First-principles data

| crystal | space group | case | functional | remark | result |
|---|---|---|---|---|---|
| CdHgS2 | R3m | - | PET-OMat-S (machine-learned potential) | - | average volume per atom 26.5 A^3/atom |
| Ti₆CN₅ | C2/m, monoclinic | - | BLYP | doubtful: it includes the strain energy of another functional's geometry | formation energy -1.56 eV atom⁻¹ |
| rock-salt YBi | Fm-3m | (001) surface, 9.5 Å film | GGA-PBE | - | electron work function 3.79 eV |
| wurtzite aluminum antimonide | - | (11-20) slab, film 10.9 angstroms in thickness | LDA | doubtful: it includes the strain energy of another functional's geometry | surface energy 0.66 J m⁻² |